{"formula": "Cs2KCr2Br7", "sg": "I4/mmm", "xc": "r²SCAN+U+rVV10", "degree of spin polarization of the current [%]": 100}
{"formula": "W10O29", "sg": "P2/m", "xc": "r²SCAN+U", "degree of spin polarization of the current [%]": 9}
{"formula": "Sr3LaBi4Cu2O12", "sg": "P1", "xc": "r²SCAN+U+rVV10", "degree of spin polarization of the current [%]": 0.0}
{"formula": "Ba3CrS5", "sg": "P63/mcm", "xc": "r²SCAN+rVV10", "degree of spin polarization of the current [%]": -3}